Simulation summary

According to DFT-r2SCAN, a (100) film of AgCu4Al2 (about 8 Å thick (on the ordered crystal's own axes), with Rh for the outermost Ag) has a computed band gap of 0.00 eV.
According to DFT-r2SCAN, Rb2CuAuI6 (I4/mmm) has a computed band gap of 0.73 eV.
At the r2SCAN+rVV10 level, a neutral W vacancy (site 1 of 3) in W2Se3Te (P-6m2) (36-atom cell) shows an average nearest-neighbor outward relaxation at the defect site of 0.041 Å and a maximum host-atom displacement of 0.069 Å.
According to HSEsol, the (100) surface of MnAu2Ag (I-4m2) (4.0 Å film) has a net magnetization of 1.22 μB/atom.
According to SG4, the (100) surface of RbLiWO4 (I-4) (8.6 Å film) has an electron affinity of 2.22 eV.
According to DFT-r2SCAN, Hf5In (110) (P4/mmm) (t_film = 6.6 Å) has a specific surface energy of 1.70 J/m2.
According to DFT-PBEsol, a (0001) thin film of NbRu3 (≈9 Å thick, Ru → Co substitution at the outermost Ru sites) has a net magnetization of 0.44 μB/atom.
According to DFT-r2SCAN, a tin-on-lead substitution in Pb2FeNbO6 (I4/mmm) (site fraction 1/6) (remark: not the ground state) has a N(E) within ~0.4 eV of EF of 0.007 states/eV per atom, a total magnetization of the cell of 15 Bohr magnetons and a largest single-site spin moment (m_max) of 4.076 Bohr magnetons.
According to DFT-r2SCAN, Ta4MoSe10 (Cm) has a N(E) within ~0.4 eV of EF of 0.519 states/eV per atom.
According to DFT-r2SCAN, B substituting for S in NbS (P3m1) (1 in 18) has a length of lattice vector a of 3.296 Å, a unit-cell parameter c of 3.288 Å, an average nearest-neighbor distance at the 6-coordinate dopant site of 2.422 Å and a ΔV/V (per-atom volumes) of -1.028 %.
According to SevenNet-0 (machine-learned potential), Ba6NO3F2 (010) (C2/m) (t_film = 11.7 Å) has a specific surface energy of 0.21 J/m2.
At the DFT-PBEsol level, lacunar spinel V4GaSe8 (001) (F-43m) (t_film = 5.0 Å) shows a specific surface energy of 0.38 J/m2.
According to DFT-PBEsol, Sc3Hf3MnSe2 (P-62m) has a volume of 18.6 Å³/atom.
According to vdW-DF2, LaAu2In2 (I4/mmm) has a computed band gap of 0.00 eV.
According to HISS, ZnInNO (100) (Pca2_1) (t_film = 11.7 Å) (remark: doubtful: it includes the strain energy of another functional's geometry) has a specific surface energy of 1.27 J/m2.
According to DFT-HSE06, the (10-10) surface of TlNO2 (P3121) (15.9 Å film) (remark: doubtful: the cells may differ in a second way, such as a distortion that only some of them made, so their differences needn't come from the stated change) has a computed lowest direct band-gap energy E_dir of 3.299 eV.
At the GW (G₀W₀@HSE06) level, a neutral aluminum antisite on the indium site (site 3 of 3) in In3Ga4AlAs8 (Amm2) (32-site supercell) shows a computed widest gap in the density of states around EF of 1.215 eV and a computed gap between the highest occupied and lowest unoccupied levels of 1.215 eV.
According to PET-OMat-S (machine-learned potential), a neutral Cu-on-Co antisite in Co3Cu3S8 (R-3m) (28-atom cell, from the pure elements) has a formation energy E_f of 1.43 eV.
At the DFT-r2SCAN level, Zr2Ni4GaSb (10-10) (P-3m1) (t_film = 10.7 Å) shows an average nearest-neighbour interatomic distance of 2.469 Å, a z_max − z_min of the slab's atomic positions of 9.301 Å and a minimum distance between any two atoms of 2.352 Å.
At the PET-MAD-S 1.6 (machine-learned potential) level, SrCaZnAs2 (Cmc2_1) shows a Hill shear modulus of 30.66 GPa, an E_Hill of 75.39 GPa, a Poisson's ratio νH in the Hill approximation of 0.230, a longitudinal wave velocity of the polycrystalline aggregate of 4.377 km s⁻¹, a polycrystalline shear wave velocity of 2.593 km s⁻¹ and a Debye characteristic temperature from elastic data of 292.5 K.
According to DFT-PBEsol, a cadmium-on-gallium substitution (site 1 of 3) in FeGa (R-3m) (site fraction 1/13) has a substitutional energy of 2.38 eV.
At the DFT-PBEsol level, a neutral vanadium-site vacancy (site 5 of 5) in V14MoIr (P4/mmm) (32-atom cell, μi = μi(pure element)) shows a formation energy E_f of 3.02 eV.
According to DFT-r2SCAN, Cl substituting for Se (site 5 of 5) in Hf3TiSe5Te3 (P3m1) (20% Cl) has a N(E) within ~0.4 eV of EF of 0.397 states/eV per atom.
At the DFT-HSE06 level, a lutetium-on-indium substitution in chalcopyrite copper indium telluride (site fraction 1/8) (remark: doubtful) shows a substitutional energy of -1.63 eV.